Simulation summary

Calculations on Cs$_{2}$NiI$_{4}$ (P4/mmm) with r2SCAN+U+rVV10 yield a net moment of 0.0 μB/atom.

Calculations on the point defect Y$_\text{Ba}$ in BaLa$_{2}$In$_{2}$O$_{7}$ (P4$_{2}$/mnm) (in the growth regime where the defect forms most readily) with r2SCAN with HSE06 band edges yield a formation energy with Fermi level in mid gap of 1.01 eV.

With r2SCAN with HSE06 band edges, we obtain for the point defect Pd$_\text{Si}$ in Si (remark: further charges may be stable) a transition level below conduction band (0/-1) of 0.12 eV. As measured, Si (Fd-3m) has a defect level below the conduction band of 0.23 eV (for Pd, acceptor, substitutional).

With r2SCAN+rVV10, we obtain for Gd$_{4}$OsBr$_{4}$ (C2/c) a field gradient Vzz (Os) of 13.5 ×10²¹ V/m², a field gradient's asymmetry (Os) of 0.12, a quadrupole coupling size (Os) of 281 MHz and a highest NQR line (Os) of 141 MHz.

With r2SCAN+rVV10 with HSE06 band edges, we obtain for CaB$_{2}$O$_{4}$(001) [Pbcn] with a BiInO$_{3}$(010) [Pna2$_{1}$] overlayer a conduction offset (film less substrate) of -2.32 eV.

Calculations on Pd$_{2}$AuZn$_{5}$ (I4/mmm) with DFT (r2SCAN) yield a quadrupole coupling size (Au) of 20.5 MHz and a highest NQR line (Au) of 10.2 MHz.

Calculations on AuIn$_{5}$Se$_{8}$ (P-42m) with r2SCAN+rVV10 yield a field gradient Vzz (Au) of 0.55 ×10²¹ V/m², a field gradient's asymmetry (Au) of 0.00, a quadrupole coupling size (Au) of 7.29 MHz and a highest NQR line (Au) of 3.65 MHz.

Calculations on Mn(CO$_{3}$)(O$_{2}$) (P1) with hybrid DFT (HSE06) yield a calculated band gap of 2.1 eV.

With r2SCAN with spin–orbit coupling, we obtain for holes in RbSnIO$_{6}$ (P6$_{3}$22) (remark: The holes are so heavy that they may hop rather than move in bands, which the calculation assumes) a highest power factor over relaxation time (300 K) of 5.6 ×10¹⁰ W/(m K² s), a highest power factor over relaxation time (600 K) of 5.1 ×10¹⁰ W/(m K² s) and a highest power factor over relaxation time (900 K) of 4.4 ×10¹⁰ W/(m K² s).

Calculations on monoclinic NiP$_{2}$ (C2/c) with HSE06 with spin–orbit coupling yield a undoped Seebeck coefficient (600 K) of -329 μV/K and a undoped Seebeck coefficient (900 K) of -256 μV/K.

Calculations on Si$_{2}$N$_{2}$O(100) [Cmc2$_{1}$] with a Li$_{2}$O(111) [Fm-3m] overlayer with r2SCAN+rVV10 with HSE06 band edges (remark: this method missed its lab check) yield a valence offset (film less substrate) of 2.95 eV and a conduction offset (film less substrate) of 2.97 eV.

With r2SCAN+rVV10 with HSE06 band edges, we obtain for BiAlO$_{3}$(11-20) [R3c] with a RbIO$_{3}$(11-20) [R3m] overlayer (remark: this method missed its lab check) a conduction offset (film less substrate) of -0.37 eV.

With r2SCAN+rVV10, we obtain for C8H16HgMnN12S8 (I-4) a field gradient Vzz (Hg) of 12.1 ×10²¹ V/m², a field gradient's asymmetry (Hg) of 0.00, a quadrupole coupling size (Hg) of 113 MHz and a highest NQR line (Hg) of 56.7 MHz.

With DFT (r2SCAN), we obtain for Ni$_{4}$AuZn$_{3}$ (Pmma) a field gradient Vzz (Au) of -2.92 ×10²¹ V/m², a field gradient's asymmetry (Au) of 0.43, a quadrupole coupling size (Au) of 38.6 MHz and a highest NQR line (Au) of 19.9 MHz.

With r2SCAN with spin–orbit coupling, we obtain for LuCr2Si2 (I4/mmm) an orbital moments (spins along c, Cr) of -0.016 μB and an orbital moments (spins along a, Cr) of -0.016 μB.

Calculations on the point defect Ca$_\text{Y}$ in CaY$_{2}$O$_{4}$ (Cmcm) (in the growth regime where the defect forms most readily) with r2SCAN with HSE06 band edges (remark: further charges may be stable) yield a formation energy with Fermi level in mid gap of -0.22 eV.

With r2SCAN with spin–orbit coupling, we obtain for Ni$_{2}$CoSe$_{4}$ (Cm) a magnetic anisotropy constant of 0.78 MJ/m³ and a magnetic anisotropy energy of 0.29 meV per magnetic atom.

With r2SCAN+rVV10, we obtain for RbHg$_{2}$BSe$_{4}$ (I222) a field gradient Vzz (Hg) of -56.9 ×10²¹ V/m² and a field gradient's asymmetry (Hg) of 0.07.

Calculations on BaAu$_{2}$S$_{2}$ (I4$_{1}$/amd) with r2SCAN+rVV10 yield a field gradient Vzz (Au) of -51.2 ×10²¹ V/m² and a field gradient's asymmetry (Au) of 0.27.

With r2SCAN with spin–orbit coupling, we obtain for Ag$_{2}$FeScO$_{4}$ (P-3m1) an orbital moments (spins along [0.08 0.16 1], Fe) of 0.020 μB and an orbital moments (spins along [0.50 1 −0.01], Fe) of 0.016 μB.

With DFT (r2SCAN), we obtain for Sc4FeRh3 (I4/mmm) a volume of 17 Å³/atom.

Calculations on MnSbTe4 (C2/m) with r2SCAN with spin–orbit coupling yield an orbital moments (spins along [0.56 0 1], Sb) of -0.004 μB and an orbital moments (spins along b, Sb) of -0.002 μB.

With r2SCAN with spin–orbit coupling, we obtain for V$_{3}$Rh$_{3}$Ir$_{2}$ (Immm) a magnetic anisotropy constant of 0.60 MJ/m³, a magnetic anisotropy energy of 0.41 meV per magnetic atom, a magnetic anisotropy field of 7.5 T, a magnetic hardness parameter of 4.33 and a bound on the energy product of 8 kJ/m³.

Calculations on AgRhS2 (P21/m) with HSE06 with spin–orbit coupling yield a undoped Seebeck coefficient (best conducting, 900 K) of -660 μV/K, a undoped Seebeck coefficient (second, 900 K) of -701 μV/K and a undoped Seebeck coefficient (third, 900 K) of -692 μV/K.